Computed values

compound & space group & case & theory & remark & energy of substitution [eV] \\
\hline
yttrium hexaboride & Pm$\bar{3}$m, no. 221 & Br$_\text{B}$ defect, 1/24 substitution & r2SCAN & - & 6.16 \\
dinickel boride & I4/mcm, no. 140 & Ga$_\text{B}$ defect, 1/8 substitution & PBEsol & - & 1.49 \\
cinnabar-type cadmium telluride & - & Hg$_\text{Cd}$ defect, 1/12 substitution & MACE-MPA-0+D3(BJ) (machine-learned potential) & - & 0.53 \\
Sn3SeTe2 & P-3m1 & P substituting for Se, 1 in 4 & TPSS & doubtful: it includes the strain energy of another functional's geometry & 1.08 \\
In5AlAs4Sb2 & P3m1 & Zn substituting for In (site 2 of 5), 1 in 15 & r²SCAN+SOC & doubtful: it includes the strain energy of another functional's geometry & 0.50 \\
Zr2AgAl & P4/mmm & Tl substituting for Al, 1 in 8 & r²SCAN+SOC & doubtful: it includes the strain energy of another functional's geometry & 0.90 \\
zirconium molybdenum boride (ZrMo$_{2}$B$_{4}$) & C2/m, no. 12 & Ta$_\text{Mo}$ defect, 1/10 substitution & r2SCAN & - & -0.95 \\
CuInSiTe4 & I-4 & Co substituting for Cu, 1 in 5 & MACE-MPA-0 (machine-learned potential) & - & 0.77 \\
W$_{2}$Ir$_{3}$Zn intermetallic & P4/mmm, no. 123 & Ga$_\text{Zn}$ defect, 1/4 substitution & PET-MAD-S 1.6 (machine-learned potential) & - & -0.37 \\
pentatantalum trisilicide & Fmmm, no. 69 & Zn$_\text{Si}$ defect (9-fold site), 1/12 substitution & r²SCAN+rVV10 & doubtful & 1.12 \\
strontium orthogermanate & P2$_{1}$/c, no. 14 & P$_\text{O}$ defect (site 1 of 4), 1/16 substitution & r²SCAN+rVV10 & - & 5.90 \\
Rh$_{2}$In$_{2}$Sn intermetallic & P4/mbm, no. 127 & Ge$_\text{Sn}$ defect, 1/6 substitution & PBEsol & - & 0.24 \\
L12 TiPt3 & Pm-3m & Co substituting for Pt, 1 in 24 & PET-OMat-S (machine-learned potential) & - & 0.54 \\
Ti$_{3}$Rh$_{2}$Pt$_{2}$ intermetallic & C2/m, no. 12 & Fe$_\text{Pt}$ defect, 1/8 substitution & MACE-MPA-0 (machine-learned potential) & - & 1.34 \\
Sc$_{4}$RuZnGa$_{2}$ intermetallic & R$\bar{3}$m, no. 166 & Au$_\text{Ru}$ defect, 1/4 substitution & HSE06 & - & -0.09 \\
TaNb2Ge6 & C222 & Hf substituting for Ta, 1 in 4 & PET-OMat-S (machine-learned potential) & - & -0.55 \\